Task: estimate the PET-MAD-S 1.6 (machine-learned potential) result for BaZnO2 (P3121) (-3% uniaxial strain along [1-100]).
Answer: strain energy 3.832 meV atom⁻¹ and tension-positive uniaxial stress -2.543 GPa

Task: estimate the r2SCAN+D3(BJ)-ATM result for Br2ClNbO (C2) (-2.4% strain along [100], no Poisson relaxation).
Answer: strain energy 1.073 meV atom⁻¹ and tension-positive uniaxial stress -0.597 GPa

Q: What does SevenNet-0 (machine-learned potential) give for AuInNiPd (Pmmm) (biaxially strained by -3% in the (001) plane) (remark: doubtful: it relaxed to a cell whose proportions differ from the given one's by over 8%)?
A: The strain energy is 15.20 meV atom⁻¹ and the average in-plane normal stress (+ tensile, − compressive) is -5.549 GPa.

Q: What does PBEsol give for Ca4SSe3 (Cmmm) (biaxially strained by -3.6% in the (001) plane)?
A: The strain energy is 24.04 meV atom⁻¹ and the average in-plane normal stress (+ tensile, − compressive) is -4.605 GPa.

Task: estimate the PET-MAD-S 1.6 (machine-learned potential) result for Al4AsSb3 (P-4m2) (-1% [100] uniaxial strain).
Answer: strain energy 0.723 meV atom⁻¹ and tension-positive uniaxial stress -0.821 GPa

Q: What does MACE-MPA-0 (machine-learned potential) give for 15R-zinc sulphide (+3.6% [11-20] uniaxial strain)?
A: The strain energy is 6.506 meV atom⁻¹ and the tension-positive uniaxial stress is 2.835 GPa.

Q: What does r2SCAN give for AlAs3In3P (R3m) (-3% [1-100] uniaxial strain)?
A: The strain energy is 6.679 meV atom⁻¹ and the tension-positive uniaxial stress is -2.663 GPa.

Q: What does LDA give for Br2Cl4InLiNa2 (P1) (+1.6% strain along [100], no Poisson relaxation)?
A: The strain energy is 0.778 meV atom⁻¹ and the tension-positive uniaxial stress is 0.619 GPa.